Simulation summary

- SrAl2O7B2 in R-3c, #167, electrons: r2SCAN + SOC Seebeck coefficient at 600 K (doping 1e+18 per cm³) -502 μV/K, Seebeck coefficient at 600 K (doping 1e+19 per cm³) -306 μV/K, Seebeck coefficient at 600 K (doping 1e+20 per cm³) -127 μV/K
- Mo2PbTl2O8 in R-3m, #166, electrons: HSE06 + SOC Seebeck coefficient at 600 K (doping 1e+18 per cm³) -673 μV/K, Seebeck coefficient at 600 K (doping 1e+19 per cm³) -475 μV/K, Seebeck coefficient at 600 K (doping 1e+20 per cm³) -277 μV/K, Seebeck coefficient at 600 K (doping 1e+21 per cm³) -90 μV/K
- PtBaO2 in Cmcm, #63, electrons: HSE06 + SOC Seebeck coefficient at 600 K (doping 1e+18 per cm³) -528 μV/K, Seebeck coefficient at 600 K (doping 1e+19 per cm³) -331 μV/K, Seebeck coefficient at 600 K (doping 1e+20 per cm³) -149 μV/K, Seebeck coefficient at 600 K (doping 1e+21 per cm³) -45 μV/K
- K2CdCr2O8·2H2O in P-1, #2, holes: r2SCAN + SOC Seebeck coefficient at 600 K (doping 1e+18 per cm³) 727 μV/K, Seebeck coefficient at 600 K (doping 1e+19 per cm³) 528 μV/K, Seebeck coefficient at 600 K (doping 1e+20 per cm³) 331 μV/K, Seebeck coefficient at 600 K (doping 1e+21 per cm³) 144 μV/K
- Sn2TeSe6 in C2/m, electrons: HSE06 + SOC Seebeck coefficient at 600 K (doping 1e+18 per cm³) -522 μV/K, Seebeck coefficient at 600 K (doping 1e+19 per cm³) -377 μV/K, Seebeck coefficient at 600 K (doping 1e+20 per cm³) -195 μV/K, Seebeck coefficient at 600 K (doping 1e+21 per cm³) -59 μV/K
- WSr2O5 in C2/c, #15, electrons: r2SCAN + SOC Seebeck coefficient at 600 K (doping 1e+18 per cm³) -636 μV/K, Seebeck coefficient at 600 K (doping 1e+19 per cm³) -439 μV/K, Seebeck coefficient at 600 K (doping 1e+20 per cm³) -253 μV/K, Seebeck coefficient at 600 K (doping 1e+21 per cm³) -119 μV/K
- InBi3S6 in Cmc21, #36, electrons: HSE06 + SOC Seebeck coefficient at 600 K (doping 1e+18 per cm³) -642 μV/K, Seebeck coefficient at 600 K (doping 1e+19 per cm³) -445 μV/K, Seebeck coefficient at 600 K (doping 1e+20 per cm³) -252 μV/K, Seebeck coefficient at 600 K (doping 1e+21 per cm³) -82 μV/K
- CuAu-ordered copper aluminum disulfide, electrons: HSE06 + SOC Seebeck coefficient at 600 K (doping 1e+18 per cm³) -438 μV/K, Seebeck coefficient at 600 K (doping 1e+19 per cm³) -252 μV/K, Seebeck coefficient at 600 K (doping 1e+20 per cm³) -134 μV/K, Seebeck coefficient at 600 K (doping 1e+21 per cm³) -77 μV/K
- Ca2ZnBi2 in Cmc21, electrons: r2SCAN + SOC (remark: The undoped crystal's own electrons and holes change the coefficient by 10 μV/K or more up to 10²⁰ per cm³ at 300 K, up to 10²⁰ at 600 K and up to 10²⁰ at 900 K, and the second set's often at heavier doping and lower temperature too. Those values hang on the overlap, and on giving electrons and holes the same relaxation time. r2SCAN can close a real gap. HSE06 gives these bands no gap) Seebeck coefficient at 600 K (doping 1e+18 per cm³) -21 μV/K, Seebeck coefficient at 600 K (doping 1e+19 per cm³) -28 μV/K, Seebeck coefficient at 600 K (doping 1e+20 per cm³) -73 μV/K, Seebeck coefficient at 600 K (doping 1e+21 per cm³) -45 μV/K
- Sr2CN2Cl2 in C2/m, #12, holes: HSE06 + SOC Seebeck coefficient at 600 K (doping 1e+18 per cm³) 825 μV/K, Seebeck coefficient at 600 K (doping 1e+19 per cm³) 627 μV/K, Seebeck coefficient at 600 K (doping 1e+20 per cm³) 429 μV/K, Seebeck coefficient at 600 K (doping 1e+21 per cm³) 235 μV/K
- monoclinic RbH2PO4 in P21/m, electrons: HSE06 + SOC Seebeck coefficient at 600 K (doping 1e+18 per cm³) -492 μV/K, Seebeck coefficient at 600 K (doping 1e+19 per cm³) -296 μV/K, Seebeck coefficient at 600 K (doping 1e+20 per cm³) -122 μV/K
- SrMg2FeH8 in P-3m1, electrons: r2SCAN + SOC Seebeck coefficient at 600 K (doping 1e+18 per cm³) -652 μV/K, Seebeck coefficient at 600 K (doping 1e+19 per cm³) -455 μV/K, Seebeck coefficient at 600 K (doping 1e+20 per cm³) -260 μV/K, Seebeck coefficient at 600 K (doping 1e+21 per cm³) -96 μV/K
- potassium triselenide in Cmc21, #36, holes: HSE06 + SOC Seebeck coefficient at 600 K (doping 1e+18 per cm³) 722 μV/K, Seebeck coefficient at 600 K (doping 1e+19 per cm³) 523 μV/K, Seebeck coefficient at 600 K (doping 1e+20 per cm³) 326 μV/K, Seebeck coefficient at 600 K (doping 1e+21 per cm³) 136 μV/K
- HfY2O5 in Cmcm, #63, holes: HSE06 + SOC Seebeck coefficient at 600 K (doping 1e+18 per cm³) 741 μV/K, Seebeck coefficient at 600 K (doping 1e+19 per cm³) 543 μV/K, Seebeck coefficient at 600 K (doping 1e+20 per cm³) 346 μV/K, Seebeck coefficient at 600 K (doping 1e+21 per cm³) 160 μV/K
- tetragonal strontium carbide in I4/mmm, #139, holes: r2SCAN + SOC Seebeck coefficient at 600 K (doping 1e+18 per cm³) 805 μV/K, Seebeck coefficient at 600 K (doping 1e+19 per cm³) 607 μV/K, Seebeck coefficient at 600 K (doping 1e+20 per cm³) 410 μV/K, Seebeck coefficient at 600 K (doping 1e+21 per cm³) 223 μV/K
- ZnSiSb2 in I-42d, holes: r2SCAN + SOC (remark: The undoped crystal's own electrons and holes change the coefficient by 10 μV/K or more up to 10¹⁹ per cm³ at 900 K, and the second set's often at heavier doping and lower temperature too. Those values hang on the gap, and on giving electrons and holes the same relaxation time. r2SCAN usually makes a gap too narrow. HSE06 gives these bands a gap of 1.02 eV) Seebeck coefficient at 600 K (doping 1e+18 per cm³) 480 μV/K, Seebeck coefficient at 600 K (doping 1e+19 per cm³) 293 μV/K, Seebeck coefficient at 600 K (doping 1e+20 per cm³) 134 μV/K